Simulation summary

An O atom (bonded to 2 Ga and 2 Zn at 1.87 to 2.13 Å) in amorphous InGaZnO₄ generated with a cooling rate of 3 K/ps (quenched structure 2, no defects) was studied in r2SCAN with semicore states (remark: such values missed their lab check; a learned potential made the glass), where its NQCC C_Q for ¹⁷O equals -2.98 MHz. An F atom (in F4W; bonded to W) of the adsorbed product of the step WF5* → WF4* + F* (earlier: WF6 dissociates at its bond to F) on adsorbate-free Mo(110) (surface coverage 0.89 nm⁻²) was studied in RPBE ΔSCF on r2SCAN+rVV10 geometries (remark: not checked against measurements; the product may have lower forms), where its ΔEB(F 1s) relative to W-bonded F in WF₆ gas with the surface's pre-adsorption work function added equals -3.98 eV. A Cd atom occupying a Ga lattice site in zinc-blende GaAs [F4̄3m] (q = -1, defect density 1×10²⁰ cm⁻³, without phonon-carrier scattering) was studied in r2SCAN + T-matrix and Boltzmann transport (remark: this method missed its lab check on dopants that give free carriers; the defect's scattering is probably a little low), where its average phonon-defect scattering rate at 0.5 THz equals 0.018 ns⁻¹, its average phonon-defect scattering rate at 1 THz equals 0.55 ns⁻¹, its average phonon-defect scattering rate at 1.5 THz equals 32 ns⁻¹, its average phonon-defect scattering rate at 2 THz equals 61 ns⁻¹, its average phonon-defect scattering rate at 3 THz equals 41 ns⁻¹ and its average phonon-defect scattering rate at 4 THz equals 2.3 ns⁻¹. loss of one F atom from adsorbed AlF₂ to the surface, forming AlF* and F*, on Al-terminated RuAl(100) was studied in optB88-vdW//rev-vdW-DF2 (remark: this method puts whole depositions too far uphill), where its ΔE of reaction with adsorbates at infinite separation equals 0.40 eV.